Computed values

Crystal; System; Functional; Remark; Result
low-density a-InGaZnO₄ model with ρ = 5.53 g·cm⁻³; "O atom (bonded to 1 In and 2 Zn; 3.01 Å from the defect) at interstitial H (charge -1; as H on metal; nearest metals Zn at 1.6 Å, In at 2.0 Å, Zn at 3.2 Å, Zn at 3.3 Å and In at 3.7 Å)"; HSE06 on r2SCAN geometries; "such values missed their lab check; a learned potential made the glass; usually not the lowest form at this charge"; ¹⁷O quadrupole coupling C_Q (eQV_zz/h) 3.73 MHz
amorphous mixed oxide of indium, gallium and zinc in the atomic proportions 2:1:1; "O atom (bonded to 2 Ga and 2 Zn; 2.91 Å from the defect) at an O vacancy holding one H (charge +1; as H on metal; the missing O was bonded to 2 In and 2 Zn; nearest metals Zn at 1.8 Å, Zn at 2.0 Å, In at 2.3 Å, In at 2.6 Å and Ga at 3.4 Å)"; r²SCAN; "such values missed their lab check; a learned potential made the glass"; "¹⁷O quadrupole coupling C_Q (eQV_zz/h) 1.73 MHz; quadrupolar asymmetry parameter η_Q 0.60"
amorphous mixed oxide of indium, gallium and zinc in the atomic proportions 4:2:3; "O atom (bonded to 1 In and 3 Zn; 2.43 Å from the defect) at an O vacancy holding one H (charge +1; as H on metal; the missing O was bonded to 3 In; nearest metals In at 2.0 Å, In at 2.5 Å, Zn at 2.8 Å, In at 2.9 Å and In at 3.3 Å)"; HSE06 on r2SCAN geometries; "such values missed their lab check; a learned potential made the glass"; ¹⁷O quadrupole coupling C_Q (eQV_zz/h) 3.52 MHz
amorphous In-Ga-Zn oxide (In:Ga:Zn = 1:3:2); "O atom (bonded to 1 Ga and 2 Zn; 3.04 Å from the defect) at an O vacancy holding one H (charge -1; as H on metal; the missing O was bonded to 3 Ga; nearest metals Ga at 1.4 Å, In at 2.1 Å, Zn at 2.4 Å, Ga at 3.3 Å and Ga at 3.4 Å)"; LAK on r2SCAN geometries; "such values missed their lab check; a learned potential made the glass; metals trap two of the electrons, and in HSE06 such forms are almost never as stable as charge +1"; ¹⁷O quadrupole coupling C_Q (eQV_zz/h) 4.91 MHz
amorphous In-Ga-Zn oxide (In:Ga:Zn = 10:1:1); "O atom (bonded to 4 In; 3.22 Å from the defect) at an O vacancy holding one H (charge +1; as H on metal; the missing O was bonded to 3 In; nearest metals In at 1.9 Å, In at 2.2 Å, In at 2.8 Å, In at 3.3 Å and In at 3.6 Å)"; HSE06 on r2SCAN geometries; "such values missed their lab check; a learned potential made the glass"; ¹⁷O quadrupole coupling C_Q (eQV_zz/h) -2.92 MHz
a-InGaO (In:Ga = 3:1); "O atom (bonded to 4 In; 3.41 Å from the defect) at an O vacancy (charge 0; the missing O was bonded to 3 In; nearest metals In at 1.7 Å, In at 2.0 Å, In at 2.1 Å, In at 3.7 Å and In at 3.7 Å)"; LAK on r2SCAN geometries; "such values missed their lab check; a learned potential made the glass; the structure isn't a minimum in HSE06; it may ionize in a larger cell"; ¹⁷O quadrupole coupling C_Q (eQV_zz/h) -1.21 MHz
a-InGaO (In:Ga = 1:5); "O atom (bonded to 1 In and 2 Ga; to 2 In and 2 Ga without the defect; 3.89 Å from the defect) at an O vacancy (charge +2; the missing O was bonded to 1 In and 3 Ga; nearest metals In at 2.0 Å, Ga at 2.2 Å, Ga at 2.4 Å, Ga at 2.8 Å and Ga at 3.3 Å)"; HSE06 on r2SCAN geometries; "such values missed their lab check; a learned potential made the glass; includes a lasting rearrangement of the glass"; ¹⁷O quadrupole coupling C_Q (eQV_zz/h) 4.86 MHz
amorphous mixed oxide of indium, gallium and zinc in the atomic proportions 1:2:1; "O atom (bonded to 1 In and 2 Zn; 3.10 Å from the defect) at an O vacancy (charge 0; the missing O was bonded to 2 Ga and 1 Zn; nearest metals Zn at 1.6 Å, Ga at 1.6 Å, Ga at 1.6 Å, Ga at 3.1 Å and Ga at 3.3 Å)"; LAK on r2SCAN geometries; "such values missed their lab check; a learned potential made the glass"; ¹⁷O quadrupole coupling C_Q (eQV_zz/h) 5.29 MHz